Calculated properties

r2SCAN+SOC gives LaNiPtZn (space group No. 160) a density of electronic states g(E) within roughly 0.2 eV on either side of the Fermi level of 0.502 states/eV per atom and an average Fermi velocity of 4.155 10⁵ m/s.
DFT-PBEsol gives rock-salt InP a density of electronic states g(E) within roughly 0.2 eV on either side of the Fermi level of 0.531 states/eV per atom, an average Fermi velocity of 7.497 10⁵ m/s, a Drude ħω_p (rms average over x, y and z) of 6.758 eV and a directionally averaged resistivity–mean free path product of 9.466 10⁻¹⁶ Ω m².
BEEF-vdW predicts that CaAuLi (space group Imm2) has a density of electronic states g(E) within roughly 0.2 eV on either side of the Fermi level of 0.474 states/eV per atom.
HSEsol+SOC predicts that Al₇Ru (space group No. 10) has a density of electronic states g(E) within roughly 0.2 eV on either side of the Fermi level of 0.341 states/eV per atom.